- HfNb5 (space group C2/m): r2SCAN meta-GGA average distance from the Hf site to its 14 nearest neighbors 3.082 Å
- monoclinic Mo2NbHf (space group No. 6): r2SCAN meta-GGA average distance from the Hf site to its 14 nearest neighbors 3.026 Å